Calculated properties

Crystal  Symmetry  Case  Theory  avg. NN distance r_NN [Å]  Film thickness (nucleus to nucleus) [Å]  Smallest interatomic separation [Å]
SnGeTe2  Cm  (010) surface, 8.6 Å film  DFT-PBEsol  2.821  6.649  2.766